DFT results

With PET-OMat-S (machine-learned potential), we obtain for the neutral N vacancy (site 1 of 5) in Hf8CN7 (P2/m) (32-atom cell, from the pure elements) a formation enthalpy of 3.31 eV.